CuGe4La2Pt(010) slab (Amm2), 6.5 Å thick layer by hybrid DFT (HSE06) => WF 3.95 eV
Rh5Co8Ni3 (P3m1) by AM05 (remark: doubtful: it includes the strain energy of another functional's geometry) => formation energy per atom 0.08 eV atom⁻¹